unsupported 8-cation-layer HfO$_{2}$ (201) slab cleaved from the antipolar Pbca phase, indexed on a 10.0 × 5.2 × 5.0 Å cell, bare by one-shot HSE06 on r2SCAN+rVV10 orbitals and geometries (remark: not checked against measurements) → surface energy (mean of both faces) 1.6 J/m2, energy relative to the bulk monoclinic (P21/c) phase 517.8 meV per cation, energy of the crystal that it was cut from relative to the bulk monoclinic (P21/c) phase 56.9 meV per cation
free-standing (100) slab of tetragonal (P42/nmc) ZrO$_{2}$ with 8 cation layers, indexed on a 3.6 × 3.6 × 5.2 Å cell, with 1 × (O replaced by NH) on each face per 37 Å² cell by r2SCAN+rVV10 (remark: not checked against measurements; it may have no barrier to the lower form; only metastable) → surface energy (mean of both faces, relative to the crystal and free NH3 and H2O at 0 K) 2.3 J/m2, energy relative to the bulk monoclinic (P21/c) phase and free NH3 and H2O at 0 K 717.9 meV per cation, energy above the lowest structure found for this film 43 meV per cation
free-standing ($\bar{1}$01) slab of monoclinic (P21/c) Hf$_{0.5}$Zr$_{0.5}$O$_{2}$ with 8 cation layers, Hf and Zr in alternate planes, with 3 H2O taken up on each face per 35 Å² cell by r2SCAN+rVV10 (remark: this method missed its lab check) → surface energy (mean of both faces, relative to the crystal and free H2O at 0 K) -0.3 J/m2, energy change from the bare film (per H2O taken up, negative if favorable) -1.455 eV